Simulation summary

Calculations on the band of the Ge-O stretch of OH bonded to Ge (2 modes per cell) at the reacting site before the step O-H* + HfCl4 → O-HfCl3* + HCl on (OH + H)/Ge(100)-(2×1) with one pair on every dimer and all pairs oriented alike along the row (cell covering 1.3 square nanometres) with rev-vdW-DF2 yield a ⟨d⟩ of the stretching bonds of 1.823 Å.

Calculations on the band of the C-H stretch of CH bonded to C and Si (2 modes per cell) at the reacting site after the step C2H2(g) → C2H2* (at the two atoms of one dimer (bare Si and bare Si)) on otherwise H-covered Si(001)-2×1 (2.4 nm² cell) with PBEsol (remark: the product may have lower forms) yield a ⟨d⟩ of the stretching bonds of 1.100 Å.

Calculations on the band of the O-H stretch of hydrogen-bonded OH bonded to Si (the higher in wavenumber of 2 such; one mode per cell) at the reacting site after the step O-H* + SiMe2(NMe2)2 → O-SiMe(NMe2)2* + CH4 on hydroxylated (101) face of α-cristobalite SiO₂ with 4.9 OH nm⁻² present as single silanols (cell covering 1.6 square nanometres) with r2SCAN+rVV10 (remark: the product may have lower forms) yield a ⟨d⟩ of the stretching bonds of 0.974 Å, a Cartesian spring constant between the bonded atoms along the internuclear axis of 44.8 eV/Å² and a H···O H-bond distance of 2.11 Å.

Calculations on the band of the N-H stretch of weakly hydrogen-bonded NH bonded to Hf and Si (one mode per cell) at the reacting site after the step N-H* + Hf(NEtMe)4 → N-Hf(NEtMe)3* + HNEtMe on (0001) surface of β-Si₃N₄ bearing 6.0 NH₂ and 6.0 NH per square nanometer (cell covering 1.5 square nanometres) with rev-vdW-DF2 (remark: the product may have lower forms) yield a ⟨d⟩ of the stretching bonds of 1.024 Å.

With r2SCAN+rVV10, we obtain for the band of the symmetric C-H stretch of CH3 bonded to Si (2 modes per cell) at the reacting site after the step O-H* + SiMe2(NMe2)2 → O-SiMe2(NMe2)* + HNMe2 on hydroxyl-terminated α-Al₂O₃(0001) (15.3 μ-OH/nm²) (cell covering 1.4 square nanometres) (remark: the product may have lower forms) a ⟨d⟩ of the stretching bonds of 1.095 Å and a Cartesian spring constant between the bonded atoms along the internuclear axis of 29.9 eV/Å².

With PBEsol, we obtain for the band of the O-H stretch of OH bonded to three Mg (6 modes per cell) at the reacting site before the step O-H* + MoO2Cl2 → O-MoO2Cl* + HCl on hydroxylated MgO(111), with 13.1 bridging OH per nm² (cell covering 0.9 square nanometres) a ⟨d⟩ of the stretching bonds of 0.963 Å.

Calculations on the band of the symmetric Ru-O stretch of OH bonded to three Ru (mixed with the skeletal bend at Ru bonded to O and 9 Ru; one mode per cell) at the reacting site after the step H2O → OH* + H* (H2O dissociates at a bond to H) on Ru(0001) (clean) (cell covering 1.0 square nanometres) with rev-vdW-DF2 (remark: the product may have lower forms) yield a ⟨d⟩ of the stretching bonds of 2.177 Å.

With r2SCAN+rVV10, we obtain for the band of the C-H stretch of CH bonded to three Si (12 modes per cell) on 4H-SiC(000-1) with 1 ML of H atop the surface C atoms (cell covering 1.0 square nanometres) a ⟨d⟩ of the stretching bonds of 1.103 Å and a Cartesian spring constant between the bonded atoms along the internuclear axis of 28.7 eV/Å².

With rev-vdW-DF2, we obtain for the band of the O-H stretch of OH bonded to Hf (one mode per cell) at the reacting site before the step O-H* + HfCl4 → O-HfCl3* + HCl on hydroxylated monoclinic HfO2(-111), with 2.3 terminal OH and 2.3 bridging OH per nm² (1.3 nm² cell) a ⟨d⟩ of the stretching bonds of 0.972 Å.